LDA run on MgSiSb2 (P3m1, no. 156) finished: density of electronic states g(E) within roughly 0.2 eV on either side of the Fermi level = 0.415 states/eV per atom, average Fermi velocity = 3.317 10⁵ m/s
r2SCAN run on B2NP (P3m1, no. 156), +3% strain applied along the [0001] axis finished: mean atomic volume = 9.0 Å³ per atom
r2SCAN run on Sc2InAlO6 (R3, no. 146), -1% biaxial strain parallel to (0001) finished: mean atomic volume = 10.9 Å³ per atom
PW91 run on MoSiC2 (P6_3mc, no. 186), -2% biaxial strain parallel to (0001) finished: mean atomic volume = 11.4 Å³ per atom
PBE run on ordered W0.5Mo0.5 (P2_1/m, no. 11) finished: lattice parameter a = 2.747 Å, unit-cell edge length b = 4.480 Å, lattice parameter c = 5.263 Å, density ρ = 14.57 g/cm^3, average nearest-neighbor distance = 2.743 Å, ∠(a, c) of the conventional cell = 100.0 degrees
HSE06@PBE run on orthorhombic CaBr2, -1% strain applied along the [010] axis finished: calculated band-gap energy = 5.97 eV
HSE06@PBE run on Al2AsSb (C222) finished: calculated band-gap energy = 1.72 eV
PET-OMat-S (machine-learned potential) run on SnSe2, two-dimensional (2D) nanosheet, lattice fixed to that of ZrSe2 finished: lowest optical-branch frequency at the BZ center (negative for an imaginary mode) = 105.8 1/cm
PBE run on ordered Sn0.25Si0.75 (R3m, no. 160) finished: mean atomic volume = 24.0 Å³ per atom
PBE+D3(BJ) run on SnSbCl (P3m1, no. 156), P = 6 GPa finished: mean atomic volume = 26.0 Å³ per atom
PBE run on Li2PbTa2O7 (I4/mmm, no. 139) finished: lowest optical-branch frequency at the BZ center (negative for an imaginary mode) = -58.84 1/cm
PBEsol run on MnMoP2 (P-3m1, no. 164) finished: density of electronic states g(E) within roughly 0.2 eV on either side of the Fermi level = 0.475 states/eV per atom, average Fermi velocity = 3.940 10⁵ m/s, spin polarisation near the Fermi level = -2.95 %, maximum site-projected spin moment = 1.531 Bohr magnetons